| Compound | Space group | Functional | Formation energy from the elements [eV/atom] |
|---|---|---|---|
| TaTiW<sub>2</sub> | Fm-3m, no. 225 | rSCAN | 0.00 |